DFT results

With PBEsol on HSE06 geometries, we obtain for the Au_Si–N_Si complex in Si-I (charge -1, spin 1/2, about Cs symmetry, nucleus: Si with 4 Si at 2.36 Å, 5.87 Å from the atom with the most spin, mean of 2 alike) an integrated spin magnetization in the atom's Voronoi volume of 0.015 electrons. Calculations on the B_C–F_i complex in 4H-SiC (4H polytype, charge +1, spin 1/2, on the quasi-cubic site of C, about Cs symmetry, nucleus: C with 4 Si at 1.89 to 1.90 Å, 3.05 Å from the atom with the most spin, mean of 2 alike) with r2SCAN on HSE06 geometries yield an integrated spin magnetization in the atom's Voronoi volume of 0.051 electrons. Calculations on a W_Hf center in baddeleyite-type HfO2 (charge -1, spin 3/2, about C1 symmetry, nucleus: Hf with 7 O at 2.05 to 2.26 Å, 3.37 Å from the atom with the most spin) with hybrid DFT (HSE06) yield an integrated spin magnetization in the atom's Voronoi volume of 0.005 electrons and a d-orbital spin population in the atom's PAW sphere of 0.005 electrons.